{"compound": "gaseous PCl2(NEtMe)", "system": "name: dichloro(ethylmethylamino)phosphine", "method": "ωB97M-V without VV10//ωB97X-D3(BJ)", "μ_tot [D]": 3.35}
{"compound": "gaseous RhH(OH)Cl(CO)", "method": "ωB97X-D3(BJ)", "μ_tot [D]": 3.00}
{"compound": "gaseous CrI2", "method": "PBE0-D3(BJ)", "molecular dipole [D]": 1.61, "highest occupied molecular orbital (HOMO) energy [eV]": -7.16, "computed ΔE_HOMO-LUMO [eV]": 2.68, "zero-point correction [kJ mol⁻¹]": 3.1, "S° at T = 298 K [J/(mol K)]": 343, "harmonic wavenumber of the most intense infrared absorption [cm⁻¹]": 334}
{"compound": "gaseous CoCl2(SMe2)", "system": "name: dichloro(dimethyl sulfide)cobalt", "method": "ωB97M-V without VV10//ωB97X-D3(BJ)", "μ_tot [D]": 5.77}
{"compound": "gaseous Ni(CO)(N2)", "system": "name: carbonyl(dinitrogen)nickel", "method": "ωB97M-V without VV10//ωB97X-D3(BJ)", "μ_tot [D]": 1.68}
{"compound": "gaseous SnMe3(tBu)", "method": "PBE0-D3(BJ)", "molecular dipole [D]": 0.05, "highest occupied molecular orbital (HOMO) energy [eV]": -6.70, "computed ΔE_HOMO-LUMO [eV]": 6.34, "zero-point correction [kJ mol⁻¹]": 599.3, "S° at T = 298 K [J/(mol K)]": 487, "harmonic wavenumber of the most intense infrared absorption [cm⁻¹]": 3002}
{"compound": "free pair of neutral nitrogen and antimony atoms", "system": "lowest electronic state located, positive if the negative end points away from Sb", "method": "scalar-relativistic r2SCAN", "μ(R = 1 Å) [D]": -1.14, "μ(R = 1.1 Å) [D]": 0.67, "μ(R = 1.2 Å) [D]": 1.76, "μ(R = 1.3 Å) [D]": 2.44, "μ(R = 1.4 Å) [D]": 2.88, "μ(R = 1.5 Å) [D]": 3.17}
{"compound": "gaseous Ti(NH2)3(NMe2)", "system": "name: triamido(dimethylamido)titanium", "method": "ωB97M-V without VV10//ωB97X-D3(BJ)", "μ_tot [D]": 0.41}